Within PBEsol, PtCu4 in R-3m (+1.5% biaxial strain in the (0001) plane, other dimensions held) is found to have a density of states N(E) averaged over approximately EF ± 0.2 eV of 0.344 states/eV per atom, a ΔE vs. the undeformed cell of 7.152 meV atom⁻¹ and an average in-plane stress (tensile positive) of 6.271 GPa.
ZrHfC2 in P4/mmm was studied in r2SCAN, where its lowest zone-center optical phonon frequency (negative if imaginary) equals 179.3 1/cm.
Within PBEsol, CoFeB2 in Pmn21 (under biaxial strain of +1% in the (001) plane) is found to have a distance from B to its farthest first-shell neighbor of 1.821 Å and an ε⊥ (normal to the (001) plane) of -0.802 %.
Within LDA, Al2AgCo in P4/mmm is found to have a calculated band-gap energy of 0.0 eV.